Fe4AlSi3 [P4/mmm], neutral Al vacancy, 32-atom cell, from the pure elements; r2SCAN; E_form 3.0 eV
Mg2Al2S2Se3, neutral antisite Al on the Mg sublattice in a sheet, supercell size: 36 atoms, reference: pure elements; r2SCAN; E_form 2.3 eV
HfNb4WC4 [P-1], neutral vacant C site (next to 1 Hf, 3 Nb and 2 W), supercell size: 30 atoms, reference: pure elements; r2SCAN+SOC (remark: doubtful: it includes the strain energy of another functional's geometry); E_form 1.2 eV
Ta3V2N5 [P-6m2], neutral Ta vacancy (site 1 of 2), 40-atom cell, from the pure elements; PET-OMat-S (machine-learned potential); E_form 2.9 eV
Mg3Zn5S8 [P3m1], neutral S interstitial, 48-atom cell, from the pure elements; HSE06 (remark: doubtful: it includes the strain energy of another functional's geometry); E_form 1.9 eV
LuFe4Al8 [I4/mmm], neutral vacant Fe site, supercell size: 26 atoms, reference: pure elements; PBEsol; E_form 2.0 eV
Zr3Ni4Sb2As2 [Fmm2], neutral Li in an interstitial position, supercell size: 33 atoms, reference: pure elements; PBEsol; E_form -1.2 eV
HfPd2P2 [P-3m1], neutral vacant Pd site, supercell size: 30 atoms, reference: pure elements; LDA (remark: doubtful: it includes the strain energy of another functional's geometry); E_form 1.5 eV
BaZnCr2O8 [R-3], neutral vacant Ba site, supercell size: 48 atoms, reference: pure elements; PBEsol; E_form 10.6 eV
Na2TlSbI6 [R3], neutral vacant I site (site 2 of 2), supercell size: 30 atoms, reference: pure elements; PBEsol; E_form 2.0 eV
Ti8Sn [I4/mmm], neutral C interstitial, 27-atom cell, Sn-rich; HSE06 (remark: doubtful: it includes the strain energy of another functional's geometry); E_form -2.2 eV
Sc4GeSe3 [I4/mmm], neutral vacant Se site (site 1 of 2), supercell size: 32 atoms, reference: pure elements; vdW-DF-C09 (remark: doubtful: it includes the strain energy of another functional's geometry); E_form 4.4 eV